At the HSE06 on r2SCAN geometries level, an O atom (bonded to 1 In, 1 Ga and 2 Zn; to 1 Ga and 2 Zn without the defect; 3.94 Å from the defect) at an O vacancy (charge 0; the missing O was bonded to 3 Ga; nearest metals Ga at 1.7 Å, Ga at 1.9 Å, Ga at 2.4 Å, Ga at 2.8 Å and Zn at 3.3 Å) in amorphous InGaZnO4 generated with a cooling rate of 3 K/ps (remark: such values missed their lab check; a learned potential made the glass; the sign means little, as η is near 1) shows a C_Q(¹⁷O) of 2.27 MHz.